TaTe2, Bi substitutional on Ta (Bi(Ta)) in a sheet, site fraction 1/12 by r2SCAN+D3(BJ)-ATM -> substitutional energy 1.50 eV
Nb2Ni in #140, Mo substitutional on Nb (Mo(Nb)), site fraction 1/16 by MACE-MPA-0 (machine-learned potential) -> substitutional energy 0.35 eV
AlFeRu2 in #166, Au substitutional on Ru (Au(Ru)), site fraction 1/16 by PBEsol -> substitutional energy 0.58 eV
CdZnTe2 in P1, Al substituting for Zn (site 1 of 3), 1 in 6 by HSE06 (remark: doubtful: it includes the strain energy of another functional's geometry) -> substitutional energy 1.37 eV